| Compound | Space group | Method | net magnetization [μ_B/atom] |
|---|---|---|---|
| YNiO3 (yttrium nickel oxide) | No. 221 | PBE+U | 0.2 |